HLuO₂ (Pa-3), using the HInO₂ cell parameters by DFT-HSE06 => theoretical band gap 6.97 eV